Calculated properties

Task: estimate the DFT (r2SCAN) result for the point defect Mo_{W}^0 (site 2 of 2) in hexagonal C6 Mo1 Nb1 W4 (P-6m2) (simulation box of 48 atoms).
Answer: DOS within ~0.4 eV of E_F 0.265 states/eV per atom

Task: estimate the DFT (LDA) result for the (101) facet of tetragonal Au4 Lu1 (I4/m) (thickness t = 10.5 Å).
Answer: work function 5.16 eV

Q: What does TM give for the (110) surface of AgBSe2 (I-42d) (8.0 Å film)?
A: The E_vac − E_VBM is 5.40 eV.

Q: What does DFT (r2SCAN) give for vanadium replacing tantalum in tetragonal Ni1 Ta1 (P4/nmm) (substituted fraction x = 1/16)?
A: The a-axis length is 3.131 Å, the unit cell dimension c is 5.759 Å, the ⟨d_NN⟩ (dopant site, 14-fold coordination) is 2.824 Å and the atomic volume change ΔΩ/Ω_0 is -0.989 %.

Task: estimate the PBEsol+DMFT result for SrNi2V2O8 (R-3).
Answer: maximum long-time d-shell magnetic moment in the paramagnetic phase 1.818 Bohr magnetons and maximum equal-time d-shell moment 1.873 Bohr magnetons

Q: What does hybrid DFT (HSE06) give for the (010) surface of HfVO4 (P2/c) (15.3 Å film)?
A: The surface energy per unit area is 0.86 J/m2.

Task: estimate the DFT (PBEsol) result for orthorhombic Ru5 Ta2 V1 (Pbam).
Answer: formation energy per atom -0.31 eV/atom

Task: estimate the rVV10 result for the point defect As_{Se} (site 1 of 2) in rhombohedral Mo2 S3 Se1 (R3m) (substituted fraction x = 1/6) (remark: doubtful: it relaxed to a cell whose proportions differ from the given one's by over 8%).
Answer: calculated energy gap between occupied and unoccupied states 0.000 eV

Task: estimate the DFT (r2SCAN) result for tetragonal As1 Au1 Pd1 Sb1 Sr1 (P4/nmm).
Answer: calculated bandgap energy 0.00 eV

Q: What does HISS give for monoclinic Nb1 O4 Rh1 (P2/c)?
A: The calculated min. direct gap is 3.154 eV.

Q: What does hybrid DFT (HSE06) give for the point defect Sn_{Sb} in rhombohedral C1 Nb2 Sb1 (R-3m) (substituted fraction x = 1/13)?
A: The DOS within ~0.4 eV of E_F is 0.521 states/eV per atom.

Q: What does vdW-DF-cx give for Pd3Pt2Ag3 (Amm2)?
A: The DOS within ~0.4 eV of E_F is 0.828 states/eV per atom.

Q: What does r2SCAN+rVV10 give for the (110) facet of monoclinic Co1 Sb1 Sc4 (C2/c) (thickness t = 12.8 Å)?
A: The work function is 3.66 eV.

Q: What does LDA (VWN) give for the point defect Ag_{Ni} (next to 4 Fe, 4 Ni and 4 Zn) in tetragonal Fe1 Ni4 Zn3 (P4/mmm) (with 25% silver)?
A: The DOS within ~0.4 eV of E_F is 0.550 states/eV per atom, the spin polarization P close to the Fermi level is -32.69 %, the total magnetic moment per cell is 3.02 Bohr magnetons and the largest local spin magnetic moment μ_spin is 2.686 Bohr magnetons.

Task: estimate the DFT (r2SCAN) result for the point defect S_{N} in cubic antiperovskite copper palladium nitride (substituted fraction x = 1/8).
Answer: energy of substitution 1.15 eV

Task: estimate the DFT (LDA) result for a 2D slab of monoclinic Mn1 Pt1 Se4 (C2/m) (2 ML) (remark: not the ground state).
Answer: work function 5.41 eV

Q: What does DFT (r2SCAN) give for the (110) facet of orthorhombic Al1 Ga1 In1 P3 (Cmc2_1) (thickness t = 11.6 Å)?
A: The CBM depth below vacuum is 3.73 eV.

Q: What does DFT (LDA) give for the (110) facet of tetragonal Al1 Ru2 Si1 (P4/mmm) (thickness t = 8.3 Å) (remark: doubtful)?
A: The DOS within ~0.2 eV of E_F is 0.639 states/eV per atom.

Q: What does r2SCAN-L give for the point defect V_{Sn}^0 in tetragonal Ge1 N8 Si4 Sn1 (I-4) (simulation box of 56 atoms)?
A: The total magnetic moment per cell is 4 Bohr magnetons and the largest local spin magnetic moment μ_spin is 0.526 Bohr magnetons.

Q: What does r2SCAN+D3(BJ) give for monoclinic Cl4 Na1 O1 Ta1 (C2/m)?
A: The calculated bandgap energy is 3.19 eV.

Experimentally, NiTiO3 (R-3) has an ordered moment of 2.25 μB (ilmenite, for Ni).
Task: estimate the WC result for ilmenite nickel titanium oxide (remark: not the ground state).
Answer: largest local spin magnetic moment μ_spin 1.512 Bohr magnetons

Task: estimate the rMS-RPBEl result for cubic Ac1 O6 Os1 Rb2 (Fm-3m).
Answer: DOS within ~0.2 eV of E_F 0.504 states/eV per atom

Task: estimate the PET-OMAD-S (machine-learned potential) result for the (100) surface of Cd2HgS3 (Cmc21) (18.6 Å film).
Answer: surface energy per unit area 0.37 J/m2

Q: What does HSE06+D3(BJ) give for N substituting for S (next to 2 Hf and 1 V) in Hf2ZrVS8 (P2/m) (1 in 16)?
A: The DOS within ~0.4 eV of E_F is 0.007 states/eV per atom, the total magnetic moment per cell is 1 Bohr magnetons and the largest local spin magnetic moment μ_spin is 1.077 Bohr magnetons.

Task: estimate the DFT (PBEsol) result for Sn substituting for Ni in hcp Ni (P63/mmc) (1 in 36).
Answer: DOS within ~0.4 eV of E_F 1.602 states/eV per atom, spin polarization P close to the Fermi level -64.70 % and largest local spin magnetic moment μ_spin 0.692 Bohr magnetons

Q: What does DFT (r2SCAN) give for a (010)-oriented film of gadolinium monosilicide (~8 Å thick)?
A: The DOS within ~0.2 eV of E_F is 0.325 states/eV per atom, the spin polarization P close to the Fermi level is 63.95 % and the largest local spin magnetic moment μ_spin is 7.325 Bohr magnetons.

Task: estimate the LAK result for a neutral H vacancy (site 1 of 2) in hilgardite-1A (Ca2H2B5O10Cl) (P1) (40-atom cell, from the pure elements) (remark: doubtful: it includes the strain energy of another functional's geometry).
Answer: ΔE_f 2.97 eV

Q: What does r2SCAN+rVV10 give for the point defect Se_{Pt}^0 (6-fold site) in trigonal Ag1 Pt2 Se3 (P-3m1) (supercell size: 36 atoms, reference: pure elements) (remark: doubtful: it includes the strain energy of another functional's geometry)?
A: The ΔE_f is 1.14 eV.

Task: estimate the hybrid DFT (HSE06) result for the (110) facet of CsCl-type ScCo (thickness t = 8.7 Å) (remark: doubtful).
Answer: work function 4.08 eV

Q: What does r2SCAN+SOC give for tetragonal Au1 Zr8 (I4/mmm)?
A: The DOS within ~0.2 eV of E_F is 1.238 states/eV per atom.

Q: What does HSE06+D3 give for a sheet of WMoS3Te (Pm) (1 layer) (remark: doubtful)?
A: The CBM depth below vacuum is 3.33 eV.

Q: What does DFT (r2SCAN) give for the point defect V_{O}^0 (site 1 of 3) in monoclinic KCrC4H4O10 (C2/m) (supercell size: 40 atoms, reference: pure elements)?
A: The ΔE_f is 4.03 eV.